Computed values

Formula & Space group & System & Theory & Remark & Result \\
\hline
low-density amorphous SiO$_2$ & - & one Xe atom, most favorable site in one cell, center to nearest glass atom 3.72 Å before insertion, shortest contact after insertion 3.74 Å for Xe–O & PBE0-D3(BJ) on r2SCAN+rVV10 geometries & not checked against measurements; the glass is a bond-switching model & E(host + dissolved gas) − E(host) − E(free gas) -0.40 eV \\
ruthenium aluminide (RuAl) & Pm$\bar{3}$m, #221 & P at a vacancy trap on the Ru sublattice, P coordinated by 7 Ru and 4 Al, one Al displaced from its site onto the Ru sublattice, vacancy formation energy included, P from PH$_3$ with H$_2$ as by-product, removed Ru referenced to elemental Ru & r2SCAN+rVV10 on rescaled r2SCAN geometries & not checked against measurements & heat of solution without zero-point correction -0.41 eV; dissolution energy with r2SCAN zero-point correction -0.59 eV \\
an extra Li atom in organosilicate glass (SiCOH) with one methyl group to each Si & - & charge +1, Fermi level at mid-gap, mean over cells' lowest sites & r²SCAN & not checked against measurements; the glass is a bond-switching model & solution energy with respect to elemental bulk Li -1.27 eV; E$_{sol}$ (ref. free Li atom) -2.85 eV \\
densified glassy SiO$_2$ with a single Mg interstitial & - & q = +2, midgap Fermi level, mean over the most stable site in each supercell & HSE06 on r2SCAN geometries & not checked against measurements; the glass is a bond-switching model & E$_{sol}$ (ref. free Mg atom) -2.43 eV \\
amorphous silicon oxycarbide with 9% C and no H (modelled as Si42C10O64) & - & one He atom, at one cell's lowest site, centred 3.03 Å from the nearest atom of the undisturbed glass, closest contact He to O 3.03 Å & r2SCAN+rVV10 & not checked against measurements; the glass is a bond-switching model & E(host + dissolved gas) − E(host) − E(free gas) -0.04 eV; ΔZPE of dissolution 0.02 eV \\
hydrogenated amorphous silicon carbonitride (SiCN:H) with 39% H (modelled as Si36N22C28H54) & - & one Ne atom, at one cell's lowest site, centred 2.33 Å from the nearest atom of the undisturbed glass, closest contact Ne to H 2.34 Å & PBE0-D3(BJ) on r2SCAN+rVV10 geometries & not checked against measurements; the glass is a bond-switching model & E(host + dissolved gas) − E(host) − E(free gas) -0.07 eV \\
a-Si$_4$O$_5$N$_2$ & - & one CO molecule, most favorable site in one cell, center to nearest glass atom 3.04 Å before insertion, shortest contact after insertion 2.93 Å for C–O & rev-vdW-DF2 on r2SCAN+rVV10 geometries & not checked against measurements; a learned potential made the glass; for the intact gas, which may also react with the glass; a lower site may be missing & E(host + dissolved gas) − E(host) − E(free gas) -0.25 eV \\
interstitial Sb in amorphous SiO$_2$ & - & q = +3, midgap Fermi level, mean over the most stable site in each supercell & DD-PBE0 on r2SCAN geometries & not checked against measurements; a learned potential made the glass & E$_{sol}$ (ref. free Sb atom) 3.69 eV \\